First-principles data

* KNaCdSe2 [I-4m2], on the lattice of KNaCdTe2: DFT (PBEsol) lowest optical-branch frequency at the BZ center (negative for an imaginary mode) -42.08 cm^-1
* Al$_{3}$Sr$_{2}$ [Fdd2]: PET-OMAD-S (machine-learned potential) lowest optical-branch frequency at the BZ center (negative for an imaginary mode) 67.46 cm^-1
* β-Sn [I41/amd]: DFT-LDA lowest optical-branch frequency at the BZ center (negative for an imaginary mode) 45.66 cm^-1
* InV$_{3}$ [Cmmm]: HSE12s lowest optical-branch frequency at the BZ center (negative for an imaginary mode) 69.92 cm^-1
* KAgSe [P4/nmm]: PET-OMAD-S (machine-learned potential) lowest optical-branch frequency at the BZ center (negative for an imaginary mode) 46.54 cm^-1
* SnCdAsSb [R3m], under uniaxial strain of +4.5% in the [0001] direction, other dimensions fixed: PET-OMat-S (machine-learned potential) lowest optical-branch frequency at the BZ center (negative for an imaginary mode) 37.94 cm^-1
* TaHfLuO$_{6}$ [P4$_{2}$nm]: MACE-MPA-0+D3(BJ) (machine-learned potential) lowest optical-branch frequency at the BZ center (negative for an imaginary mode) 68.23 cm^-1
* YAuZn2Ge [I4mm]: PET-OMat-S (machine-learned potential) lowest optical-branch frequency at the BZ center (negative for an imaginary mode) 61.73 cm^-1